| Compound | Symmetry | System | Functional | Density of states within about 0.4 eV of the Fermi level [states/eV per atom] |
|---|---|---|---|---|
| Cu$_{6}$PdRh | P4/mmm | - | PBEsol | 0.698 |
| Ni$_{4}$Sc$_{3}$P$_{4}$ | C2/m | neutral V$_{\mathrm{P}}$ (9-fold site), 33-atom cell | HSE06 | 0.289 |
| Sn2GeSi | P-3m1 | neutral Si vacancy, 32-atom cell | r2SCAN | 0.263 |
| CaIn2 | P63/mmc | Ag substituting for In, 25% Ag | PBEsol | 0.489 |